At the r2SCAN+D3(BJ) level, S4SeSn4Te3 in No. 6 shows a mean atomic volume of 27.2 Å³/atom.
At the DFT (LDA) level, CuS3Sb in No. 12 shows a mean atomic volume of 20.8 Å³/atom.
According to rev-vdW-DF2, BiS3Sb2ScTe3 in No. 6 has a mean atomic volume of 28.6 Å³/atom.
At the DFT-PBEsol level, IrMo2Pt5 in No. 38 shows a mean atomic volume of 14.9 Å³/atom.
At the PET-OMAD-S+D3(BJ) (machine-learned potential) level, Mg2SbAsSe6 in R3 shows a mean atomic volume of 23.2 Å³/atom.
According to DFT-PBEsol, ScZr8 in P6/mmm has a mean atomic volume of 22.2 Å³/atom.
According to r2SCAN+rVV10, NiCu4Al5 in P4/mmm has a mean atomic volume of 12.6 Å³/atom.
At the SevenNet-l3i5 (machine-learned potential) level, CFe2GeSc in No. 63 shows a mean atomic volume of 12.9 Å³/atom.
According to DFT-PBEsol, Hg2SeTe4Zn3 in No. 160 has a mean atomic volume of 29.3 Å³/atom.
According to DFT-PBEsol, AlC3MoNb2 in No. 8 has a mean atomic volume of 11.5 Å³/atom.
According to DFT-PBEsol, CaBiTeSeBr in C2/m has a mean atomic volume of 32.5 Å³/atom.
At the PET-OMat-S (machine-learned potential) level, Sr2Pd3ZnAl2Ga2 in I212121 shows a mean atomic volume of 20.6 Å³/atom.
At the DFT (r2SCAN) level, Cd2SnS4 in I-4 shows a mean atomic volume of 25.8 Å³/atom.
According to DFT (r2SCAN), Cr3Si2Ti3 in No. 155 has a mean atomic volume of 13.2 Å³/atom.
At the PET-OMat-S (machine-learned potential) level, Co4CdSi3 in R3 shows a mean atomic volume of 12.2 Å³/atom.
According to SevenNet-l3i5 (machine-learned potential), Cs2Mg2Zn6As3P3 in C2 has a mean atomic volume of 24.1 Å³/atom.
At the DFT (r2SCAN) level, GeTa7 in No. 69 shows a mean atomic volume of 17.8 Å³/atom.
At the DFT (r2SCAN) level, AsBSi2 in No. 122 shows a mean atomic volume of 16.2 Å³/atom.
According to hybrid DFT (HSE06), Ti2CoIrGe2 in Pmc21 has a mean atomic volume of 14.3 Å³/atom.
At the DFT (r2SCAN) level, Au4Cu2Pd in No. 123 shows a mean atomic volume of 16.4 Å³/atom.
At the DFT-PBEsol level, HfZrB4 in P6/mmm shows a mean atomic volume of 9.9 Å³/atom.
According to DFT (r2SCAN), CaCl3Rb in No. 127 has a mean atomic volume of 30.2 Å³/atom.
According to DFT-PBEsol, Cd5HgS3Te3 in No. 8 has a mean atomic volume of 29.3 Å³/atom.
According to MACE-MPA-0 (machine-learned potential), Al2B3In3P8 in No. 16 has a mean atomic volume of 18.9 Å³/atom.